Calculated properties

Crystal	System	Theory	Remark	Enthalpy at 298 K relative to the separated reactants [kJ/mol]
product complex of the gas-phase silylation Sc(Me-amd)Cp2 + SiH4 → Sc(SiH3)Cp2 + HMe-amd	singlet; HMe-amd: N,N'-dimethylacetamidine, Me-amd: N,N'-dimethylacetamidinate	PBE0-D3(BJ)//ωB97X-D3(BJ)	not checked against measurements	42.1
intermediate of the gas-phase addition Mo((CH3)3CN)2(N(CH3)2)2 + BH3 → MoH(BH2NC(CH3)3)((CH3)3CN)(N(CH3)2)2	2S+1 = 1, both reactant-side and product-side bonds present	PBE0-D3(BJ)//ωB97X-D3(BJ)	not checked against measurements	-154.8
exit-channel complex of the gas-phase Ta(CH3)3Cl2 + Zn(C2H5)2 → Ta(C2H5)(CH3)2Cl2 + Zn(C2H5)(CH3) ligand exchange	singlet spin state	ωB97M-V//ωB97X-D3(BJ)	not checked against measurements	-31.9
complex of WBr4 with GeH3Br produced in the gas-phase abstraction reaction between WBr5 and GeH3	total spin 1	PBE0-D3(BJ)//ωB97X-D3(BJ)	not checked against measurements; strong spin-orbit coupling is left out	-194.0
intermediate species in the vapor-phase ligand exchange of TaH(CH3O)4 with BH3 producing TaH2(CH3O)3 and BH2OCH3	2S+1 = 1, both reactant-side and product-side bonds present	PBE0-D3(BJ)//ωB97X-D3(BJ)	not checked against measurements	-138.6
reactant complex of the gas-phase ligand exchange Sn(N(CH3)2)4 + BH3 → SnH(N(CH3)2)3 + BH2N(CH3)2	singlet spin state	PW6B95-D3(BJ)//ωB97X-D3(BJ)	not checked against measurements	-169.4
the product complex of the gas-phase ligand exchange Ga(CH3)2F + Al(CH3)3 → Ga(CH3)3 + Al(CH3)2F	singlet	r2SCAN-D4//ωB97X-D3(BJ)	not checked against measurements	-154.3
entrance-channel complex of the gas-phase TiH2F2 + AlH3 → TiH3F + AlH2F exchange reaction	singlet spin state	PW6B95-D3(BJ)//ωB97X-D3(BJ)	not checked against measurements	-150.9
the reactant complex of the gas-phase ligand exchange TaH3I2 + BH3 → TaH4I + BH2I	singlet	PW6B95-D3(BJ)//ωB97X-D3(BJ)	not checked against measurements	-219.6
the reactant complex of the gas-phase ligand exchange GeCl2(CH3)2 + Al(CH3)3 → GeCl(CH3)3 + Al(CH3)2Cl	singlet	r2SCAN-D4//ωB97X-D3(BJ)	not checked against measurements	-36.3
the reactant complex of the gas-phase protolysis Co(Me-amd)2 + HCOOH → Co(Me-amd)(HCOO) + HMe-amd	quartet; HMe-amd: N,N'-dimethylacetamidine, Me-amd: N,N'-dimethylacetamidinate	r2SCAN-D4//ωB97X-D3(BJ)	not checked against measurements	-49.9
reactant complex (RC) of the silylation MoBr4(g) + SiHCl3(g) → Mo(SiCl3)Br3(g) + HBr(g)	total spin 1	r2SCAN-D4//ωB97X-D3(BJ)	not checked against measurements	0.0